InMe3 adsorbed on bare bixbyite In2O3(111), molecular adsorbate, areal density 0.56 nm⁻²; r²SCAN+rVV10 (remark: at best metastable, as a reacted form is lower in r2SCAN+rVV10); minimum C-In distance between adsorbate C and surface In: 2.40 Å; minimum In-O distance between adsorbate In and surface O: 2.19 Å; largest In-C bond length change upon adsorption: 0.294 Å
gaseous CoCp(CO)(NMe3); PBE0-D3(BJ) (remark: a ground state's spin is unsure); singlet–triplet energy difference E(S) − E(T): 17.3 kJ/mol
gas-phase dissociative ionization e⁻ + Si(OH)2(OMe)2 → Si(OH)(OMe)2⁺ + OH + 2 e⁻; CCSD(T)//ωB97X-D3(BJ) (remark: not checked against measurements); thermochemical onset at 0 K: 12.17 eV
coherent epitaxial Zn film on Fe(100); r²SCAN+rVV10; ε_∥ relative to fcc (100) at the same atomic volume (+ tensile, − compressive): 5.0 %
zinc-blende GaAs (F-43m), N on As's site next to a vacancy of As, charge -1, C1 symmetry, local vibrational mode: the 3rd highest of 3; HSE06 at r²SCAN's lattice; harmonic vibrational frequency (64-site supercell, single k-point): 424 cm^-1
amorphous In-Ga-Zn oxide (In:Ga:Zn = 3:1:1), metal atom (of those within 4 Å) whose 1s level changes most at an O vacancy (charge +2); LAK ΔSCF on r²SCAN geometries (remark: not checked against measurements; a learned potential made the glass; some sites aren't minima in HSE06; some sites include a lasting rearrangement of the glass); 1σ width of the In 3d core-level shift (CLS) distribution for the 10 sites where that species is In: 0.28 eV
SiH₃F* → SiH₂F* + H* on Si/Ti-terminated Ti₅Si₃(0001); harmonic transition-state theory on optB88-vdW//rev-vdW-DF2 (remark: the same calculation in rev-vdW-DF2 missed its lab check on barriers; the saddle has no imaginary mode on a rigid slab; the program warned about an electronic state; the barrier may be too low, as DFT didn't follow the whole path; it probably has a faster way to split; the saddle is mainly another motion than the bond's breaking); log₁₀ of the surface reaction probability per collision from the gas phase at 300 °C: 0.0
ordered Ga₀.₁₂₅Al₀.₈₇₅N (Cm), point defect Mg_Al, atomically ordered alloy, substitution at the 2a Wyckoff site, 4 neighbouring N atoms, average site–N distance 1.90 Å, atoms exchanged with the pure elements; r²SCAN with HSE06 band edges (remark: not checked against measurements); formation energy (E_F = E_g/2): 1.90 eV; thermodynamically stable charge state at E_F = E_VBM + E_g/2: -1 e
coherent epitaxial Rh film on Ir(110), 1 ML film; r²SCAN+rVV10; electron work function: 4.57 eV; nearest-neighbour distance between first-layer atoms and substrate Ir atoms: 2.58 Å; Bader partial charge per atom in the first layer: 0.04 e; absolute Hirshfeld spin moment per atom of the top layer: 0.15 μ_B; surface d-band center vs. E_F, top layer: -1.89 eV
gaseous SbHBr2, name: dibromohydridoantimony; binary-encounter-Bethe (BEB) theory on Hartree-Fock orbitals with an ωB97M-V threshold (remark: not checked against measurements); maximum total EI cross section: 12.7 Å²; electron energy at which the ionization cross section peaks: 59 eV
hydroxylated (1̄11) surface of monoclinic HfO₂ with 2.3 terminal and 2.3 bridging OH groups per nm², Hf atom (in C9H17HfN2O3; bonded to 2 N and 5 C, and to 2 O of the surface) of the adsorbed product of the step O-Hf(C5H5)(NMe2)2* + O3 → O-Hf(C5H5)(NMe2)(NMeCH2-OOOH)* (earlier: HfCp(NMe2)3 binds at O-H and loses NMe2 as HNMe2), adsorption density 0.76 nm⁻²; r²SCAN ΔSCF on r²SCAN+rVV10 geometries (remark: its lab check passed, but had no case like this; the product may have lower forms; less sure for a transition metal in a compound); Hf 4f7/2 chemical shift referenced to the substrate's own Hf 4f7/2 line: -0.12 eV; ΔBE_initial(Hf 4f7/2) vs. substrate peak: 0.07 eV; final-state (screening) contribution to the Hf 4f7/2 binding energy shift from the substrate line: -0.19 eV
interstitial O in amorphous InGaZnO4 (cooled at 3 K/ps), at a site where it rests at charge 0 as a peroxide ion, with O bonded to Ga at 2.04 Å, Zn at 2.13 Å, In at 2.27 Å, and O bonded to In at 2.16 Å, In at 2.20 Å, Fermi level at the conduction band minimum, against ½O2; DFT (r2SCAN) (remark: a learned potential made the glass; not checked against measurements, and a related check on crystals missed; one site in one model); formation energy at charge -2: -0.76 eV
an α-In2Se3-type monolayer of In2Se3, at -2% biaxial strain, uniform polarization reversal at fixed lattice; DFT (LDA) (remark: not checked against measurements; rough); barrier out of a deeper well on the path: 91 meV per 5-atom cell
aqueous [MoF3(OH)(H2O)2], distorted octahedral, triplet; ωB97M-V/SMD//B3LYP-D4 with no outer waters; smallest Wiberg bond order among the Mo–F bonds: 0.56; largest Wiberg index of any bond between molybdenum and fluorine: 0.62; bond order between molybdenum and coordinated OH⁻ from Wiberg analysis: 0.96; lowest Mo–OH2 Wiberg bond index: 0.24; WBI_max(Mo–OH₂): 0.30
gas-phase reaction Al(iPr-amd)I2 → Al(CH3)I2 + CH3CH(CH3)NCNCH(CH3)CH3, iPr-amd: N,N'-diisopropylacetamidinate; transition-state theory on CCSD(T)//PBE0-D3(BJ) with Lindemann falloff (remark: the same calculation in ωB97M-V missed its lab check on main-group rates; the saddle lies below the separated products; a bond opens before this saddle, over an unknown barrier); log10 of the upper-bound first-order rate constant (s⁻¹) at 300 °C under 100 Pa of N₂: -10.0
Hf₀.₅Zr₀.₅O₂ with the monoclinic P21/c structure and 3.12% cationic substitution by Ge, σ = 0, single SQS configuration, Zr₁₆Hf₁₅GeO₆₄; r²SCAN+rVV10; ρ: 7.851 g cm⁻³; effective phonon frequency of the polar modes: 347 cm^-1
elementary step CH₃CH* + * → CH₃* + CH* on Ir(111); rev-vdW-DF2 (remark: not checked against measurements); energy change of the surface reaction, each species adsorbed on its own: -0.47 eV
the reaction Cu(P(CH3)3)(acac)(g) + 34 Al(CH3)2Cl(g) → CuAl2(s) + 15 AlH(CH3)2(g) + 17 Al(CH3)Cl2(g) + P(CH3)3(g) + CH2CCHCCH(g) + 3/2 C2H2(g) + 2 CO(g) + 16 CH3(g), acac: acetylacetonate; ωB97M-V with measured sublimation enthalpies and rev-vdW-DF2's formation energy of the solid (remark: this method missed its lab check); heat of reaction at 298 K (ΔH): 48.30 eV
baddeleyite (zirconium oxide), nearest-neighbor F_O–V_O pair, charge +1, on the O site with 4 Zr at 2.15 to 2.27 Å and the O site with 3 Zr at 2.05 to 2.16 Å, atom: O with 4 Zr at 2.13 to 2.33 Å, 2.6 Å from the defect; r²SCAN ΔSCF (remark: such values missed their lab check); O 1s core-level shift relative to the same site in the perfect crystal: 0.37 eV; ΔE_B(O 1s) relative to the perfect-crystal O site average: 0.60 eV; O 1s BE shift due to initial-state effects, relative to the same lattice site in the pristine bulk: 0.44 eV; screening contribution to the O 1s binding-energy shift with respect to the corresponding site in the pristine crystal: -0.07 eV
the reaction SiBr2N(CH3)2* → N(CH3)2* + SiBr2* on Si-terminated tetragonal WSi2(112); harmonic transition-state theory on rev-vdW-DF2 (remark: this method missed its lab check on barriers); log10 of the forward rate coefficient in s⁻¹ at 200 °C: 11.1; log10 of the forward rate coefficient in s⁻¹ at 300 °C: 11.5; log10 of the forward rate coefficient in s⁻¹ at 400 °C: 11.7; log10 of the reverse rate constant in s⁻¹ at 300 °C, per site at unit coverages: 10.3
interstitial H in amorphous In-Ga-Zn oxide (In:Ga:Zn = 10:1:1), charge -1, with H bonded to In at 1.82 Å, In at 2.15 Å, and 2.75 Å from the nearest O; DFT (r2SCAN) (remark: a learned potential made the glass; this method's wavenumbers just missed their lab check); highest harmonic vibrational frequency of H: 1492 cm^-1; QTAIM charge of H: -0.46 e
CH₃NH* → CH₃N* + H* on Al/Ir-terminated IrAl(110); harmonic transition-state theory on rev-vdW-DF2 (remark: this method missed its lab check on barriers); log10 of the forward rate coefficient in s⁻¹ at 200 °C: 6.3; log10 of the forward rate coefficient in s⁻¹ at 300 °C: 7.6; log10 of the forward rate coefficient in s⁻¹ at 400 °C: 8.5; log10 of the reverse rate constant in s⁻¹ at 300 °C, per site at unit coverages: 3.0
a-InGaZnO (In:Ga:Zn = 5:1:6) with one O atom replaced by Cl, former O site (4 × Zn, originally 1.91, 1.93, 1.94, 1.98 Å), E_F at CB edge, vs. 1/2 Cl₂ and 1/2 O₂; hybrid DFT (HSE06) (remark: a learned potential made the glass; not checked against measurements; one site in one model); formation energy at charge +1: 1.78 eV
clean Cu(111), reaction Hf(MeCp)2Me(OMe) → Hf(MeCp)2(OMe)* + Me* (Hf(MeCp)2Me(OMe) = methoxo(methyl)bis(methylcyclopentadienyl)hafnium) at a full inhibitor layer of acetic acid (bound by AcOH → C2H3O2* + ½ H2; 6.7 per nm²), less one molecule per cell,, 1.48 nm² supercell, gas pressure 10 Pa; transition-state theory on r²SCAN+rVV10 (remark: not checked against measurements; a product has no bond to the surface, and might desorb; an unconfirmed saddle; the inhibitors move aside, over an unknown barrier; the product can fall back, so it assumes a further step that takes 1 s; with estimated vibrations); log10(r_net / s⁻¹) per site at 150 °C, competing reactions neglected: -19.4; log10(r_net / s⁻¹) per site at 250 °C, competing reactions neglected: -18.6; log10(r_net / s⁻¹) per site at 350 °C, competing reactions neglected: -18.0